[transition-state theory on r²SCAN+rVV10] single Mo adatom on the Al_0.75In_0.25 top layer of Al(111) (remark: not checked against measurements; the adatom is metastable, as it's lower once it enters or rearranges the surface; functionals disagree on its spin; the added element's arrangement is assumed; the prefactor is assumed, and may be tenfold off): exchange rate per path with a surface atom at 25 °C = 2.6 s⁻¹, exchange rate per path with a surface atom at 100 °C = 1000 s⁻¹, exchange rate per path with a surface atom at 250 °C = 970000 s⁻¹, exchange rate per path with a surface atom at 400 °C = 4.6e+07 s⁻¹
[rev-vdW-DF2] reaction Ru(Me-amd)2(CO)2* → Ru(Me-amd)2(CO)* + CO* on Ru(0001) precovered with 13.2 Al per nm², 1.59 nm² cell, Me-amd: N,N'-dimethylacetamidinate (remark: this method missed its lab check on clean surfaces' barriers; the surface itself rearranges; the search may have missed a lower arrangement of the layer; the clean surface was searched harder than the layer; it binds differently on the clean surface): transition-state energy relative to that on the clean surface, both referenced to the gas phase = 4.11 eV
[PBEsol on rescaled r²SCAN geometries] Mo3Si (Pm-3n, cubic), argon interstitial, lowest-energy site, Ar coordinated by 3 Mo and 2 Si, relative to Ar gas (remark: not checked against measurements; the small cell strains the interstitial, raising its energy): E_sol (no ZPE) = 13.05 eV, solution energy E_sol with r²SCAN ZPE = 13.11 eV
[r²SCAN+rVV10] Zr(NMe2)4 adsorbed on a free monolayer of WSe2, coverage 0.66 per nm², intact: total Bader charge summed over the adsorbate atoms, net of nuclear charge = 0.01 e, adsorption-induced change in vacuum level, ΔE_vac = -0.17 eV
[HSE] ZrHfO4 (Pc, monoclinic), magnesium incorporated on the hafnium sublattice neighboring a hydrogen interstitial, polar orthorhombic phase, Hf and Zr in alternate (001) planes, charge 0, spin 1/2, about C1 symmetry, nucleus: O with 2 Hf at 2.02 to 2.22 Å and 1 Zr at 2.17 Å, 2.59 Å from the atom with the most spin (remark: this charge is never the stable one): local p-channel spin population (PAW-sphere projection) = 0.064 electrons
[r²SCAN] Hf (P63/mmc, hexagonal), tensile axis ∥ [2-1-10], all other σ_ij = 0: lateral strain in the [0001] direction at 1% elongation = -0.3 %, lateral strain in the [0001] direction at 2.5% elongation = -0.6 %, lateral strain in the [0001] direction at 5% elongation = -1.3 %, lateral strain in the [0001] direction at 6.2% elongation = -1.7 %, lateral strain in the [0001] direction at 6.9% elongation = -1.9 %, lateral strain in the [0001] direction at 7.5% elongation = -2.2 %
[RPBE-D3//r²SCAN+rVV10] RuCp2 adsorbed on zinc-blende ZnS(110), with one H2S for each top Zn, a third of them split into SH and H, molecular adsorption, coverage 0.82 nm⁻² (remark: not checked against measurements; the surface is metastable, as it has a lower form): binding energy to the surface (negative if bound) = -0.70 eV
[HSE] a Ga dangling bond (backed by two As and one O) near the interface of Al2O3 on cation-terminated In0.5Ga0.5As(001), 0.5 Å into the In0.5Ga0.5As from interface 2, the lower cation-terminated (001) face of In0.5Ga0.5As against Al2O3, total charge 0, reaction: Ga-H + NH3 → Ga-NH2 + H2 (remark: one path at one site in one model; not checked against measurements): initial-state energy relative to the isolated neutral passivated site and gas-phase NH3 = -0.05 eV, energy of the transition state with respect to a lone neutral passivated site and a free NH3 molecule = 1.47 eV, final-state energy relative to the isolated neutral passivated site and gas-phase NH3 = 0.24 eV
[LDA] bilayer of GaSe-type GaInS2 (S-In-Ga-S from the bottom) on ZrS2 sliding from AbC AbbA to AbC BccB stacking, site order bottom to top, uppercase = anion, coherently strained layers (remark: not checked against measurements): lattice constant = 3.634 Å, change in the potential step ΔV = V(vacuum above) − V(vacuum below) = -23.5 mV, switchable vertical polarization in 2D (half the absolute difference in areal dipole density between the two states) = 0.104 pC/m, sliding barrier height leaving AbC AbbA stacking = 24.01 meV per unit cell, sliding energy barrier per unit area out of AbC AbbA stacking = 2.099 meV Å⁻², sliding barrier out of AbC BccB stacking = 5.06 meV per unit cell
[r²SCAN with semicore states] amorphous Ga-Zn oxide (Ga:Zn = 1:5), Ga atom (bonded to 4 O at 1.82 to 1.88 Å), defect-free, quenched sample 4 (remark: such values missed their lab check; a learned potential made the glass): C_Q(⁷¹Ga) = 10.3 MHz
[r²SCAN on r²SCAN+rVV10 geometries] α-cristobalite SiO2(101) with 4.9 single silanols per nm², C atom (in C7H14HfN3; bonded to H, 2 C and Hf; one of 5 alike) of the adsorbed product of the step O-Hf(C5H5)(NMe2)2* + N2H4 → O-Hf(C5H5)(NMe2)(NHNH2)* + HNMe2 (earlier: HfCp(NMe2)3 binds at O-H and loses NMe2 as HNMe2), coverage 0.61 per nm² (remark: the product may have lower forms): Bader charge on C in the ground state = -0.20 e, Bader charge on C in the core-hole state, including the charge of the hole = -1.27 e, change in adsorbate Bader electron population from the ground state to the core-hole state (overestimates electron transfer) = 0.10, initial-state C 1s CLS range over like atoms (max − min) = 0.18 eV
[r²SCAN molecular dynamics] Si(110):H (1 H per top Si) after H → F exchange at 7.2 sites/nm², recoil ejection of SiF from the surface, 1.25 nm² cell, 0 K, one simulation of a 8.874 eV kick along the outward normal to the whole SiF unit, which is anchored by 3 Si-Si bonds and whose Si sits 1.33 Å below the top atom: maximum restoring force on SiF = 3.96 eV/Å, height gain of the SiF at peak restoring force = 1.08 Å, angle of departure from the surface normal as the recoiling SiF comes clear = 51 °, in-plane COM kinetic energy of the outgoing SiF as it escapes the surface = 0.47 eV, internal (rotational + vibrational) kinetic energy of the ejected SiF as it comes clear = 0.03 eV, total kinetic energy of the slab atoms at the moment the SiF comes clear = 1.53 eV
[harmonic transition-state theory on rev-vdW-DF2] reaction RhCp(CO)2* → Rh(CO)2* + (Cp)* on Rh(211) precovered with 7.9 NH per nm², surface cell area 1.78 nm² (remark: this method missed its lab check on clean surfaces' barriers; an adsorbate's ring lies on the surface, and has nearly left its metal; may be too fast, as any rise to the separated fragments isn't counted): lg(k_fwd/s⁻¹) at 200 °C = 1.8, lg(k_fwd/s⁻¹) at 300 °C = 3.7, lg(k_fwd/s⁻¹) at 400 °C = 5.1
[r²SCAN+rVV10//rev-vdW-DF2] the reaction Ti(C6H6)2* → Ti(cyclo[CCHCHCHCHCH])(C6H6)* + H* on Si-terminated C54-TiSi2(111) precovered with 1.7 C6H6 per nm², 1.82 nm² cell (remark: the same calculation in rev-vdW-DF2 missed its lab check on clean surfaces' barriers; the barrier may be too low, as DFT didn't follow the whole path; any barrier to entering the layer is left out): apparent activation barrier, referenced to the gas-phase reactant = -0.63 eV
[LAK on r²SCAN geometries] a-In2O3, O atom (bonded to 4 In at 2.12 to 2.25 Å), quenched, defect-free, sample ID 6 (remark: such values missed their lab check; a learned potential made the glass): ¹⁷O C_Q = -2.16 MHz
[TASK on r²SCAN+rVV10 geometries] a shorted capacitor of wurtzite Al0.67Sc0.33N (0001) on Pt(111) and under W(110), 8 cation planes thick, ordered alloy with zigzag chains of the rarer cation, fcc Pt and bcc W strained to fit the film, abrupt single-domain model, at the top electrode (remark: the same calculation in r2SCAN+rVV10 missed its lab check; an electrode reconstructed; includes any change in the interface's bonding): ferroelectric modulation of the electron barrier height (polarisation away from minus towards the electrode) = -0.47 eV
[r²SCAN molecular dynamics] HfO2(-111) (monoclinic, clean surface), one impact of a neutral 50 eV Kr atom, incidence along the surface normal, impact parameter 0.80 Å with respect to O at 1.2 Å depth and 1.59 Å with respect to Hf at 1.2 Å depth, surface temperature 0 K, depth counted downward from the top host atom (remark: one trajectory, not a mean): total kinetic energy of the slab atoms after 35.7 fs = 11.10 eV, total kinetic energy of the slab atoms after 42.8 fs = 17.25 eV, total kinetic energy of the slab atoms after 141.3 fs = 16.86 eV, total kinetic energy of the slab atoms after 263.6 fs = 15.41 eV, total kinetic energy of the slab atoms after 372.1 fs = 13.68 eV, total kinetic energy of the slab atoms after 492.1 fs = 11.48 eV
[DD-r²SCAN] wurtzite GaN (P63mc), Ge on Ga's site next to a vacancy of N, net spin 0 μB at charge +2 and 1 μB at charge +1, in a metastable form at charge +1 (remark: the pair isn't bound at some charges; such values missed their lab check): emission FWHM at 0 K for hole capture in charge state +1 = 0.37 eV
[r²SCAN] TiN (Fm-3m), dissolved Cr, rich limits set by the pure elements or spontaneous vacancies, ignoring other compounds (remark: not checked against measurements): Ti-rich equilibrium activation enthalpy of interstitial diffusion, with its most stable site as the zero of energy = 6.99 eV, N-rich equilibrium activation enthalpy of interstitial diffusion, with its most stable site as the zero of energy = 9.20 eV
[r²SCAN] m-ZrO2, gallium incorporated on the zirconium sublattice neighboring tantalum incorporated on the zirconium sublattice, net charge 0 e (remark: such values missed their lab check): initial-state O 1s core-level binding-energy shift relative to the perfect crystal (single atom 3.0 Å from the defect center, lower value of the 2 inequivalent sites at that distance) = -0.11 eV, initial-state chemical shift of the oxygen 1s binding energy, referenced to the perfect lattice, for the atom with the higher value of 2 distinct kinds lying 3.0 Å from the centre of the defect = 0.31 eV, initial-state O 1s core-level binding-energy shift relative to the perfect crystal (single atom 3.2 Å from the defect center, lower value of the 2 inequivalent sites at that distance) = -0.15 eV, initial-state chemical shift of the oxygen 1s binding energy, referenced to the perfect lattice, for the atom with the higher value of 2 distinct kinds lying 3.2 Å from the centre of the defect = 0.14 eV, ΔE_B(O 1s) w.r.t. perfect bulk (initial-state approx., 1 atom, 3.8 Å from defect center) = 0.23 eV, ΔE_B(O 1s) w.r.t. perfect bulk (initial-state approx., 1 atom, 3.9 Å from defect center) = -0.18 eV
[PBEsol on HSE06 geometries] β-Ga2O3 (C2/m, monoclinic), strontium incorporated on the gallium sublattice, charge 0, spin 1/2, on the Ga site with 6 O at a mean 2.00 Å, about C1 symmetry, nucleus: O with 2 Ga at 1.90 to 2.09 Å and 1 Sr at 2.39 Å, with the most spin (remark: a lower, rearranged state exists): ¹⁷O isotropic hyperfine coupling constant = -51.9 MHz, A_dip(¹⁷O) (A∥ = A_iso + 2A_dip) = -72.4 MHz, oxygen-17 quadrupole coupling constant (QCC) = -6.41 MHz, local spin population from Voronoi analysis = 0.485 electrons
[PW6B95-D3(BJ)//ωB97X-D3(BJ)] homogeneous gas-phase protolytic reaction between RuH2Cl2 and H2 producing RuH3Cl and HCl (remark: the same calculation in ωB97M-V missed its lab check on transition metals' reaction enthalpies; a species has a lower, rearranged form; a species is a high-lying singlet, not what would really form): 298 K reaction enthalpy = 111.2 kJ mol⁻¹
[rev-vdW-DF2] reaction CH3CH2CH* → CH3CH2C* + H* on Al-terminated D023-ZrAl3(110) (remark: not checked against measurements): reaction energy with each species adsorbed separately = 0.56 eV
[r²SCAN] amorphous In-Ga oxide (In:Ga = 1:1), O atom (bonded to 1 In and 2 Ga; 2.52 Å from the defect) at an O vacancy (charge +2; the missing O was bonded to 1 In and 2 Ga; nearest metals Ga at 2.2 Å, Ga at 2.3 Å, In at 2.5 Å, Ga at 2.8 Å and Ga at 3.6 Å) (remark: not checked against measurements; a learned potential made the glass; without the cell's charged background, about 0.2 eV higher per unit of positive charge; with the core hole its sign may differ): initial-state contribution to the O 1s binding energy shift from the average over O atoms in the defect-free film = 0.62 eV, O 1s BE shift (initial state only, same atom, defective minus pristine) = 0.43 eV